Calculated properties

the first transition state in the aqueous cleavage of the Si-O bond of Si(OH)3-OGa(OH)2(H2O) (a cluster model of a silicate of Ga) by F⁻, 3 further explicit waters, etchant at 1 mol/L, associative path; at this point: Si-F forms; ωB97M-V/SMD//B3LYP-D4; Wiberg index for the partially formed Si-F bond: 0.22
first intermediate in the aqueous cleavage of the Si-O bond of Si(OH)3-OAl(OH)2(H2O) (a cluster model of a silicate of Al) by HF2⁻, 3 further explicit waters, etchant at 1 mol/L, associative path; at this point: adduct; ωB97M-V/SMD//B3LYP-D4; new-bond Si–F Wiberg index: 0.34